DFT results

Formula; System; Theory; Remark; +4/+3 trap level above the valence band edge of amorphous In₃GaZn₂O₈ [eV]
oxygen vacancy with incorporated nitrogen near the interface between amorphous HfO₂ and the amorphous In₃GaZn₂O₈ beneath it; distance from interface 2 into the amorphous HfO₂: 0.0 Å; HSE06 hybrid DFT; "one site in one model; includes a wider rearrangement of the stack; this method missed its lab check"; 1.14